DFT results

Task: estimate the SevenNet-l3i5 (machine-learned potential) result for Hf3VN4 in Pm-3m (remark: not the ground state).
Answer: shear modulus (Hill average) 105.1 GPa, Young's modulus (Hill average) 280.8 GPa, highest zone-centre vibration of the computed cell 436.4 cm⁻¹, energy of mixing from HfN and VN in the Fm-3m structure 4.298 meV/atom, Poisson's ratio (Hill average) 0.336 and longitudinal speed of sound in a polycrystal 5.994 km/s

Q: What does MACE-MPA-0 (machine-learned potential) give for Pt4Ag in I4/m?
A: The shear modulus (Hill average) is 51.34 GPa, the Young's modulus (Hill average) is 141.8 GPa, the elastic constant C11 is 256.6 GPa, the elastic constant C12 is 163.6 GPa, the elastic constant C13 is 175.4 GPa and the elastic constant C33 is 238.0 GPa.

Q: What does PET-OMat-S (machine-learned potential) give for PdNi2InSb in P3m1, No. 156?
A: The shear modulus (Hill average) is 41.87 GPa, the Young's modulus (Hill average) is 112.4 GPa, the elastic constant C11 is 180.7 GPa, the elastic constant C12 is 116.6 GPa, the elastic constant C13 is 73.24 GPa and the elastic constant C33 is 187.9 GPa.

Q: What does PET-MAD-S 1.6+D3(BJ) (machine-learned potential) give for Sb6S4Se2Te3 in Cm, No. 8?
A: The shear modulus (Hill average) is 17.46 GPa, the Young's modulus (Hill average) is 43.81 GPa and the Poisson's ratio (Hill average) is 0.255.

Task: estimate the PET-OMat-S (machine-learned potential) result for Nb3MoIr6Co6 in Imm2, No. 44.
Answer: shear modulus (Hill average) 132.6 GPa, Young's modulus (Hill average) 339.1 GPa, highest zone-centre vibration of the computed cell 270.0 cm⁻¹, energy of mixing from Mo2Ir3Co3 and Nb2Ir3Co3 in the P-6m2 structure -0.124 meV/atom, Poisson's ratio (Hill average) 0.278 and longitudinal speed of sound in a polycrystal 5.510 km/s

Q: What does PBEsol give for NaBaAgSnS4 in I-4, No. 82?
A: The shear modulus (Hill average) is 14.80 GPa, the Young's modulus (Hill average) is 39.55 GPa, the elastic constant C11 is 75.62 GPa and the elastic constant C12 is 37.37 GPa.

Q: What does SevenNet-0 (machine-learned potential) give for AgGe2As3 in Cc, No. 9?
A: The shear modulus (Hill average) is 7.85 GPa, the Young's modulus (Hill average) is 22.43 GPa, the highest zone-centre vibration of the computed cell is 219.7 cm⁻¹, the Poisson's ratio (Hill average) is 0.428, the longitudinal speed of sound in a polycrystal is 3.458 km/s and the transverse speed of sound in a polycrystal is 1.223 km/s.

Q: What does PET-OMat-S (machine-learned potential) give for GaAl4P4As in Cm, No. 8?
A: The shear modulus (Hill average) is 45.51 GPa, the Young's modulus (Hill average) is 114.3 GPa, the Poisson's ratio (Hill average) is 0.255, the Vickers hardness (empirical estimate) is 6.872 GPa, the longitudinal speed of sound in a polycrystal is 6.884 km/s and the transverse speed of sound in a polycrystal is 3.946 km/s.

Task: estimate the MACE-MPA-0 (machine-learned potential) result for Sr2Pt4NiGe3 in P-4m2, No. 115.
Answer: shear modulus (Hill average) 16.57 GPa, Young's modulus (Hill average) 47.02 GPa, elastic constant C11 132.0 GPa, elastic constant C12 55.60 GPa, elastic constant C13 93.49 GPa and elastic constant C33 147.1 GPa

Task: estimate the PET-MAD-S 1.6+D3(BJ) (machine-learned potential) result for InAlGaN3 in Pmn2_1, No. 31.
Answer: shear modulus (Hill average) 94.00 GPa, Young's modulus (Hill average) 240.1 GPa, highest zone-centre vibration of the computed cell 765.9 cm⁻¹, energy of mixing from InGa2N3 and InAl2N3 in the Pmn21 structure -6.776 meV/atom, Poisson's ratio (Hill average) 0.277 and Vickers hardness (empirical estimate) 14.19 GPa

Task: estimate the MACE-MPA-0+D3(BJ) (machine-learned potential) result for Ga8TeSe3S4 in Cm, No. 8.
Answer: shear modulus (Hill average) 21.75 GPa, Young's modulus (Hill average) 54.48 GPa and Poisson's ratio (Hill average) 0.252

Q: What does SevenNet-l3i5 (machine-learned potential) give for BaRhSbO6 in P312, No. 149?
A: The shear modulus (Hill average) is 33.30 GPa, the Young's modulus (Hill average) is 87.71 GPa, the elastic constant C11 is 153.9 GPa, the elastic constant C12 is 82.39 GPa, the elastic constant C13 is 47.09 GPa and the elastic constant C33 is 95.32 GPa.

Q: What does PET-OMAD-S (machine-learned potential) give for RbKCaH4 in I4mm, No. 107?
A: The shear modulus (Hill average) is 15.09 GPa, the Young's modulus (Hill average) is 35.88 GPa, the elastic constant C11 is 44.86 GPa, the elastic constant C12 is 5.04 GPa, the elastic constant C13 is 8.47 GPa and the elastic constant C33 is 39.15 GPa.

Task: estimate the PET-OMat-S (machine-learned potential) result for MoW2Pt6Cu3 in Cmmm, No. 65.
Answer: shear modulus (Hill average) 91.62 GPa, Young's modulus (Hill average) 240.0 GPa, highest zone-centre vibration of the computed cell 210.8 cm⁻¹, energy of mixing from WPt2Cu and MoPt2Cu in the P4/mmm structure -2.058 meV/atom, Poisson's ratio (Hill average) 0.310 and longitudinal speed of sound in a polycrystal 4.396 km/s

Task: estimate the rVV10 result for CrTe2I in C2/m, No. 12.
Answer: shear modulus (Hill average) 14.12 GPa, Young's modulus (Hill average) 35.73 GPa, largest spin moment on one atom 3.080 μB and Poisson's ratio (Hill average) 0.266

Q: What does PBEsol give for CsRbAu2S4 in P4/m?
A: The shear modulus (Hill average) is 12.77 GPa, the Young's modulus (Hill average) is 32.90 GPa, the highest zone-centre vibration of the computed cell is 327.3 cm⁻¹, the energy of mixing from RbAuS2 and CsAuS2 in the P4/mbm structure is 1.279 meV/atom, the Poisson's ratio (Hill average) is 0.288 and the longitudinal speed of sound in a polycrystal is 2.764 km/s.